Simulation summary

CoCdO3 (P4/mmm), under 2 GPa by PBEsol -> net magnetization 0.47 Bohr magnetons per atom
CrH2 (Fm-3m) by PBE (remark: not the ground state; doubtful) -> net magnetization 0.33 Bohr magnetons per atom
Ti3VS5Se3 (P3m1), on the lattice of Mo3VS5Se3 by PBE+D3(BJ) -> net magnetization 0.07 Bohr magnetons per atom
Sr2SnRuO6 (I4/m) by SCAN (remark: doubtful: the run may have ended in a false, metastable or unconverged electronic or spin state) -> net magnetization 0.05 Bohr magnetons per atom